Computed values

Calculations on BS [P63/mmc] with PBE0 yield a band gap by PBE0 of 3.35 eV. In the lab, BS (rhombohedral (r-BS), R-3m) shows an optical gap of 3.1 eV (powder, absorption onset at 400 nm, p-type, UV-vis absorption).